Calculated properties

reactant adduct in the vapor-phase ligand-exchange step RuHCl₃ + BH₃ → RuH₂Cl₂ + BH₂Cl, total electron spin 0 / ωB97X-D3(BJ) / length of the extra ruthenium-boron bond connecting the two reaction partners: 2.18 Å / Mayer bond order for the additional inter-reactant Ru-B bond: 0.55 / length of the extra hydrogen-boron bond connecting the two reaction partners: 1.48 Å / Mayer bond order for the additional inter-reactant H-B bond: 0.32 / net charge of the first reactant fragment from Hirshfeld population analysis: 0.11 e